DFT results

r²SCAN+rVV10 predicts that Zn4CuLaSr3Na2Si5 (P6_3mc) has a magnetic moment of 0.00 μB/atom.
RPBE gives a (110)-oriented Au3NiCa4 surface (Cm) an adsorption energy of CO by RPBE of -1.48 eV.
HSE06 hybrid DFT gives La3LiSiS7 (P6_3) a calculated band gap of 2.77 eV.
r2SCAN meta-GGA predicts that a (0001)-oriented WSc6O12 surface (R-3) has a surface energy of 0.89 J/m2.